r²SCAN gives tetragonal SrV₂As₂ (space group I4/mmm) a cohesive energy of 4.19 eV/atom.

r2SCAN+rVV10 predicts that rhombohedral Cs₄Au₂(CN)Cl (space group R3m) has a cohesive energy of 3.51 eV/atom.